Simulation summary

## HgIn4P4S (space group R3m), La on Hg's site, in the growth that favours it most
r2SCAN+rVV10 with HSE06 band edges results
formation energy E_f of the defect with charge +1 for a Fermi level at the top of the valence band: 0.74 eV
formation energy E_f of the defect with charge 0 for a Fermi level at the top of the valence band: 1.90 eV

## orthorhombic TaI2Cl2 (space group Immm, No. 71), bromine on the chlorine site (BrCl), reservoirs: phases into which the host would decompose
r2SCAN+rVV10 with HSE06 band edges results
remark: further charges may be stable
formation energy E_f of the defect with charge 0 for a Fermi level at the top of the valence band: 0.01 eV